{"compound": "tetragonal Ba₂Fe₄O₁₁Sm₂", "space_group": "P4/mmm, No. 123", "method": "r2SCAN", "formation energy from the elements [eV atom⁻¹]": -2.55}
{"compound": "orthorhombic NiO₅Si₂", "space_group": "Pbcn, No. 60", "method": "r2SCAN+U", "maximum local moment m_max [μB]": 1.69, "μ_0M_s [T]": 0.00, "E(lowest non-FM order) − E(FM) [meV per magnetic atom]": -2}
{"compound": "Pb2SbBr", "space_group": "R-3m", "method": "r2SCAN+rVV10", "crystal density [g/cc]": 7.74, "E_hull (compound itself excluded from the hull) [meV per atom]": -11, "atomization energy per atom [eV atom⁻¹]": 3.05}
{"compound": "orthorhombic Ba₃InN₄Sc", "space_group": "Pnna, No. 52", "method": "r2SCAN", "volume [Å³/atom]": 20.3}
{"compound": "monoclinic Fe₂S₈SiZn₃", "space_group": "P2₁, No. 4", "method": "r2SCAN", "G [GPa]": 25, "tensile modulus [GPa]": 64}
{"compound": "Zn2WO4", "space_group": "P4122", "method": "r2SCAN+U", "formation energy from the elements [eV atom⁻¹]": -1.77}
{"compound": "hexagonal BaNi₂Pd₃", "space_group": "P6/mmm, No. 191", "method": "r2SCAN", "volume [Å³/atom]": 17.8}
{"compound": "tetragonal MgMnTa₂", "space_group": "P4/mmm, No. 123", "method": "r2SCAN", "volume [Å³/atom]": 16.8}
{"compound": "cubic Ba₂MoO₆Tc", "space_group": "Fm-3m, No. 225", "system": "u: 4.2, double counting: following, bands: r2scan, kelvin: 600", "method": "r2SCAN+DMFT at 600 K with U = 4.2 eV", "magnetic-ion character at the poorer band edge in DMFT, set to 0 if gapless or if a wide band determines the gap [%]": 0.00}
{"compound": "hexagonal Cr₂NZn", "space_group": "P6₃/mmc, No. 194", "method": "r2SCAN", "maximum local moment m_max [μB]": 2.21, "μ_0M_s [T]": 0.00, "magnitude of the spin polarization at the Fermi level [%]": 0.00, "E(lowest non-FM order) − E(FM) [meV per magnetic atom]": -240}
{"compound": "WNi3P5", "space_group": "Pmn21", "method": "r2SCAN+rVV10", "volume [Å³/atom]": 13.6}
{"compound": "trigonal Ca₂S₃Sc", "space_group": "P-3m1, No. 164", "method": "r2SCAN", "calculated E_gap [eV]": 0.00}
{"compound": "Cr2ZrGeTe6", "space_group": "Fdd2", "system": "transition: Curie", "method": "HSE06 fit to orders", "mean-field Curie temperature from HSE06 energy mapping [K]": 241, "HSE06 Weiss constant from a fit to ordered spin states [K]": 241, "spin-wave bandwidth (HSE06, total-energy mapping) [meV]": 68, "magnon stiffness by total-energy mapping with HSE06 [meV Å²]": 135}
{"compound": "rhombohedral AlAsIn₂P₂", "space_group": "R-3m, No. 166", "method": "r2SCAN+rVV10", "volume [Å³/atom]": 24.6}
{"compound": "monoclinic Al₅Be₄In₄LiN₂₀Si₆", "space_group": "Pc, No. 7", "method": "G0W0 from r2SCAN", "calculated direct–fundamental quasiparticle gap difference (G₀W₀, electron–hole interaction neglected) [eV]": 0.17}
{"compound": "tetragonal O₄Ru₂Sr", "space_group": "I4₁/amd, No. 141", "method": "r2SCAN", "volume [Å³/atom]": 12.3}
{"compound": "rhombohedral NiO₂Sc", "space_group": "R-3m, No. 166", "method": "r2SCAN+U", "G [GPa]": 47, "tensile modulus [GPa]": 127}
{"compound": "monoclinic C₃Cr₅Mg₂", "space_group": "Pm, No. 6", "method": "r2SCAN", "formation energy from the elements [eV atom⁻¹]": 0.08}
{"compound": "cubic Hg₄Po₃Te", "space_group": "P-43m, No. 215", "method": "r2SCAN+rVV10", "volume [Å³/atom]": 37.2}
{"compound": "monoclinic AuGaO₅Pd₂", "space_group": "Pm, No. 6", "method": "r2SCAN", "volume [Å³/atom]": 12.8}
{"compound": "hexagonal Ba₂MoN₂", "space_group": "P6₃/m, No. 176", "method": "r2SCAN", "formation energy from the elements [eV atom⁻¹]": -0.74}
{"compound": "RuO2", "space_group": "P42/mnm", "system": "(100) surface", "method": "r2SCAN", "workfunction [eV]": 5.93, "experiment": "RuO2 (tetragonal, P42/mnm): work function = 5.2 eV"}
{"compound": "cubic Ba₄Nb₃O₁₂Ti", "space_group": "Im-3m, No. 229", "method": "r2SCAN", "magnetization M [μB/atom]": 0.00}
{"compound": "tetragonal LaLi₂O₆V₂", "space_group": "P4/mmm, No. 123", "system": "(210) face", "method": "r2SCAN", "E_surf [J m-2]": 1.18}
{"compound": "tetragonal Cr₂HoSi₂", "space_group": "I4/mmm, No. 139", "method": "r2SCAN", "remark": "4f moments left out", "maximum local moment m_max [μB]": 2.83, "μ_0M_s [T]": 0.00, "magnitude of the spin polarization at the Fermi level [%]": 0.00, "E(lowest non-FM order) − E(FM) [meV per magnetic atom]": -341.9}
{"compound": "orthorhombic copper(II) pyrophosphate (Cu₂P₂O₇)", "space_group": "Fdd2, No. 43", "method": "r2SCAN", "maximum local moment m_max [μB]": 0.72, "μ_0M_s [T]": 0.00, "E(lowest non-FM order) − E(FM) [meV per magnetic atom]": -4}
{"compound": "monoclinic Ge₂HfN₄", "space_group": "C2/m, No. 12", "method": "r2SCAN", "calculated E_gap [eV]": 2.33}
{"compound": "CaAuOF", "space_group": "R3m", "method": "r2SCAN", "G [GPa]": 16, "tensile modulus [GPa]": 45}
{"compound": "monoclinic cobalt monosilicide (CoSi)", "space_group": "P2₁/c, No. 14", "system": "(100) face, no spin", "method": "r2SCAN", "E_surf [J m-2]": 2.07}
{"compound": "tetragonal NiPd₂Zn", "space_group": "P4/mmm, No. 123", "system": "(001) face", "method": "r2SCAN", "E_surf [J m-2]": 1.75}
{"compound": "monoclinic Cd₃Cr₈NiS₁₆", "space_group": "Cc, No. 9", "system": "(001) face", "method": "r2SCAN", "remark": "may be polar", "E_surf [J m-2]": 0.98}
{"compound": "rhombohedral Cl₃GaMg", "space_group": "R-3c, No. 167", "system": "(01-12) face", "method": "r2SCAN", "remark": "perhaps lowered by a distortion", "E_surf [J m-2]": 0.25}